We ran LDA (VWN) on cubic FrRbLuInI₆ (F-43m, No. 216) (remark: doubtful: it includes the strain energy of another functional's geometry) and found that its energy of mixing from Fr2LuInI6 and Rb2LuInI6 in the Fm-3m structure is 0.009 meV/atom.